Calculated properties

Calculations on monolayer SnSe2 on a polar monolayer of α-In2Se3-type In2S3 (1×1 on 1×1 cells, the polar layer strained to fit, as the polar layer's dipole switches from away from SnSe2 to toward it) with optB86b-vdW (remark: not checked against measurements; sensitive to the choice of valence shells) yield a change in energy of 0.90 meV/Å².